Simulation summary

chlorinated m-HfO2(-111) with 9.2 Cl/nm², ligand transfer Cl* + Sn(acac)2 → acac* + SnCl(acac), which hands acac to a top Hf atom (originally bonded to 4 O and 3 Cl), 1.31 nm² surface cell by rev-vdW-DF2//r2SCAN+rVV10 (remark: not checked against measurements; includes the strain of a crowded layer) → E_ads of the reactant prior to reaction (more negative = stronger binding) -0.62 eV
Si(110), with one H on each top Si atom, etch step (*Si)(*SiH)2SiH + H2(g) → (*SiH)2SiH2 + *SiH (H2 breaking the Si-Si back bond), 1.25 nm² cell by r2SCAN+rVV10 (remark: not checked against measurements) → E_ads = E(surface + reactant) − E(surface) − E(reactant) -0.02 eV, ΔE_rxn from isolated reactants to product 0.41 eV
(110)-oriented rutile TiO2 with a bare surface, etch step CH3Cl(g) → CH3 (on 1 O) + Cl (on 1 Ti) (CH3Cl breaking its C-Cl bond), 1.15 nm² surface cell by rev-vdW-DF2//r2SCAN+rVV10 (remark: not checked against measurements; sensitive to the slab's thickness) → E_ads of the reactant prior to reaction (more negative = stronger binding) -0.60 eV, reaction energy referenced to the separated reactants -1.20 eV
otherwise H-terminated 4H-SiC(000-1) with bilayer steps, reaction SiH2(g) + CH3* → CH2(SiH3)* (insertion in a surface bond) at a surface Si atom at a step's edge, H bonded to a neighbouring Si, A = 2.62 nm² per cell by HSE06-D3(BJ)//r2SCAN+rVV10 (remark: not checked against measurements; a structure isn't fully relaxed) → adsorption energy before reaction, E(adsorbed) − E(separated) -0.63 eV, energy of reaction, from isolated reactants to product -2.64 eV
β-Si3N4(0001) with 6.0 NH2 and 6.0 NH per nm², reaction N-HfCl2(NH2)* + NH3 → N-HfCl(NH2)2* + HCl (co-reactant's ligand exchange; following N-H* + HfCl4 → N-HfCl3* + HCl and then N-HfCl3* + NH3 → N-HfCl2(NH2)* + HCl; the grafted Hf is bonded to one N and three NH2 of the surface), 1.50 nm² cell by HSE06-D3(BJ)//r2SCAN+rVV10 (remark: not checked against measurements) → adsorption energy before reaction, E(adsorbed) − E(separated) -0.46 eV, reaction energy ΔE, separated reactants → separated products 1.37 eV, reaction energy excluding product desorption (separated reactants to adsorbed products) -0.45 eV, product desorption energy 1.81 eV
α-cristobalite SiO2(101) with 4.9 single silanols per nm², reaction O-GaMe2* + O → O-GaMe(CH2)* + OH (hydrogen abstraction by a radical; following O-H* + GaMe3 → O-GaMe2* + CH4; the grafted Ga is bonded to one O and one OH of the surface), 1.63 nm² cell by RPBE//r2SCAN+rVV10 (remark: not checked against measurements; no other adsorption site was searched) → E(pre-reaction complex) − E(surface) − E(gas-phase reactant) -0.29 eV
clean Si(001)-2×1, reaction SiH3CH3(g) → SiH2CH3* + H* (dissociative adsorption; SiH2CH3 goes to the Si atom and H to the Ga atom) at the two atoms of one dimer (bare Si and bare Ga), 2.36 nm² cell by HSE06-D3(BJ)//r2SCAN+rVV10 (remark: not checked against measurements) → adsorption energy before reaction, E(adsorbed) − E(separated) -0.68 eV, energy of reaction, from isolated reactants to product -1.46 eV
hydrogen-terminated Ge(001)-2×1 surface, reaction GaCl3(g) + H* → GaCl2* + HCl(g) (exchange with a surface group; the two bonds swap partners) at a surface Ge atom, 2.56 nm² surface cell by HSE06-D3(BJ)//r2SCAN+rVV10 (remark: not checked against measurements) → adsorption energy before reaction, E(adsorbed) − E(separated) -0.97 eV, reaction energy ΔE, separated reactants → separated products -0.19 eV, reaction energy excluding product desorption (separated reactants to adsorbed products) -0.61 eV, product desorption energy 0.42 eV
bare wurtzite ZnO(10-10), ligand transfer O* + Htfac → O-H* + tfac* (tfac = trifluoroacetylacetonate), which hands tfac to a top Zn atom (originally bonded to 3 O), 1.34 nm² cell by RPBE//r2SCAN+rVV10 (remark: not checked against measurements) → E_ads of the reactant prior to reaction (more negative = stronger binding) 0.22 eV, reaction energy referenced to the separated reactants -0.56 eV, reaction energy (from the separated reactants to the product, in the surface's lowest form found) -0.97 eV
hydroxylated (0001) surface of α-Al2O3 with a bridging OH density of 15.3 nm⁻², reaction O-H* + Hf(OMe)4 → O-Hf(OMe)3* + MeOH (first ligand exchange), 1.37 nm² surface cell by ωB97M-V//r2SCAN+rVV10 (remark: not checked against measurements) → adsorption energy before reaction, E(adsorbed) − E(separated) -1.98 eV, reaction energy ΔE, separated reactants → separated products -1.59 eV, best-site reaction energy including product desorption, from separated reactants to separated products (best of the sites found) -1.70 eV, reaction energy excluding product desorption (separated reactants to adsorbed products) -2.35 eV, product desorption energy 0.76 eV
uncovered Al(111) surface, etch step NF3(g) → F (on 1 Al) + NF2 (on 2 Al) (NF3 breaking its N-F bond), 1.10 nm² surface cell by RPBE//r2SCAN+rVV10 (remark: not checked against measurements) → E_ads of the reactant prior to reaction (more negative = stronger binding) 0.05 eV, reaction energy referenced to the separated reactants -3.23 eV
otherwise H-terminated Si0.25Ge0.75(001)-(2×1), reaction SiH2Cl2(g) → SiH2Cl* + Cl* (dissociative adsorption) at the two atoms of one dimer (bare Si and bare Si), 2.51 nm² surface cell by rev-vdW-DF2//r2SCAN+rVV10 (remark: not checked against measurements; one random arrangement of the alloy) → adsorption energy before reaction, E(adsorbed) − E(separated) -0.40 eV, energy of reaction, from isolated reactants to product -2.13 eV
bare GaAs(111)B-(2×2), reaction AsH3(g) → AsH2* + H* (dissociative adsorption) at two atoms of one trimer (bare As and bare As), 1.66 nm² surface cell by RPBE//r2SCAN+rVV10 (remark: not checked against measurements) → adsorption energy before reaction, E(adsorbed) − E(separated) 0.12 eV, energy of reaction, from isolated reactants to product 0.35 eV
bare W(110), reaction SiH4 → SiH3* + H* (dissociative adsorption), 1.13 nm² cell by rev-vdW-DF2//r2SCAN+rVV10 (remark: not checked against measurements) → adsorption energy before reaction, E(adsorbed) − E(separated) -2.65 eV, energy of reaction, from isolated reactants to product -2.99 eV
bare tetragonal SrTiO3(001), TiO2-ended, etch step CF4(g) → CF2 (on 1 O) + 2 F (each on 1 Ti) (CF4 breaking its C-F bond), 1.21 nm² cell by rev-vdW-DF2//r2SCAN+rVV10 (remark: not checked against measurements) → E_ads of the reactant prior to reaction (more negative = stronger binding) -0.22 eV, reaction energy referenced to the separated reactants -1.93 eV
Si0.5Ge0.5(100)-2×1 with one F saturating the dangling bond of each dimer atom, etch step (*Ge)2(*GeF)SiF + HF(g) → (*Ge)(*GeF)SiF2 + *GeH (HF breaking the Si-Ge back bond), fourfold-coordinated Si, initially 1.59 Å from F and 2.38/2.38/2.46 Å from its Ge neighbors, 2.38 Å bond dissociates, 1.22 nm² simulation cell by r2SCAN+rVV10 (remark: not checked against measurements; one random arrangement of the alloy) → E_ads = E(surface + reactant) − E(surface) − E(reactant) -0.59 eV, ΔE_rxn from isolated reactants to product -0.80 eV
hydroxylated rutile SnO2 (110) surface with terminal and bridging OH densities of 4.7 and 4.7 nm⁻² respectively, reaction O-H* + GaEt3 → O-GaEt2* + C2H6 (first ligand exchange), 1.29 nm² surface cell by rev-vdW-DF2//r2SCAN+rVV10 (remark: not checked against measurements; sensitive to the slab's thickness) → adsorption energy before reaction, E(adsorbed) − E(separated) -0.84 eV
ZnF2(110) surface, ligand transfer F* + Si(CH3)4 → CH3* + SiF(CH3)3, which hands CH3 to a top Zn atom (originally bonded to 5 F), 1.65 nm² surface cell by rev-vdW-DF2//r2SCAN+rVV10 (remark: not checked against measurements) → E_ads of the reactant prior to reaction (more negative = stronger binding) -0.74 eV, overall reaction energy, separated reactants to separated products 0.45 eV, E(adsorbed products) − E(separated reactants) -0.43 eV, E_des of the gaseous product 0.88 eV
otherwise H-covered Si0.75Ge0.25(001)-2×1, strained to the lattice of Si (−1.0%), reaction SiHCl3(g) → SiHCl2* + Cl* (dissociative adsorption) at the two atoms of one dimer (bare Ge and bare Ge), 2.36 nm² cell by HSE06-D3(BJ)//r2SCAN+rVV10 with a ωB97M-V cluster correction (remark: not checked against measurements; one random arrangement of the alloy) → adsorption energy before reaction, E(adsorbed) − E(separated) -0.54 eV, energy of reaction, from isolated reactants to product -1.83 eV
clean Si(001)-2x1, one subsurface Sn just under the site, reaction PH3(g) → PH2* + H* (dissociative adsorption) at the two atoms of one dimer (bare Si and bare Si), 2.36 nm² surface cell by HSE06-D3(BJ)//r2SCAN+rVV10 (remark: not checked against measurements; the adsorbed state is at another site) → adsorption energy before reaction, E(adsorbed) − E(separated) -1.46 eV
OH-covered a-InGaZnO4 with 6.9 OH nm⁻², reaction O-Si(OEt)3* + H2O → O-Si(OH)(OEt)2* + EtOH (co-reactant's ligand exchange; following O-H* + Si(OEt)4 → O-Si(OEt)3* + EtOH; the grafted Si is bonded to one O of the surface), 1.16 nm² surface cell by RPBE//r2SCAN+rVV10 (remark: not checked against measurements; one patch of a glass that a learned potential made) → adsorption energy before reaction, E(adsorbed) − E(separated) -0.21 eV, reaction energy ΔE, separated reactants → separated products -0.24 eV, best-site reaction energy including product desorption, from separated reactants to separated products (best of the sites found) -0.37 eV, reaction energy excluding product desorption (separated reactants to adsorbed products) -0.17 eV, product desorption energy -0.07 eV
H-covered diamond(111), reaction CH3(g) + H* → CH4(g) (abstraction by a radical) at a surface C atom, 0.88 nm² surface cell by RPBE//r2SCAN+rVV10 (remark: not checked against measurements) → adsorption energy before reaction, E(adsorbed) − E(separated) 0.05 eV, reaction energy ΔE, separated reactants → separated products -0.44 eV, reaction energy excluding product desorption (separated reactants to adsorbed products) -0.37 eV, product desorption energy -0.07 eV
bare bixbyite In2O3(111), ligand transfer O* + Hhfac → O-H* + hfac*, which hands hfac to a top In atom (originally bonded to 5 O), 1.78 nm² cell by rev-vdW-DF2//r2SCAN+rVV10 (remark: not checked against measurements) → E_ads of the reactant prior to reaction (more negative = stronger binding) -0.76 eV, reaction energy referenced to the separated reactants -1.70 eV, reaction energy (from the separated reactants to the product, in the surface's lowest form found) -1.76 eV
2×1 reconstruction of the clean Ge(001) surface, reaction SiH4(g) → SiH3* + H* (dissociative adsorption; SiH3 goes to the Ge atom and H to the Ga atom) at the two atoms of one dimer (bare Ge and bare Ga), 2.56 nm² surface cell by rev-vdW-DF2//r2SCAN+rVV10 (remark: not checked against measurements) → adsorption energy before reaction, E(adsorbed) − E(separated) -0.25 eV, energy of reaction, from isolated reactants to product -0.71 eV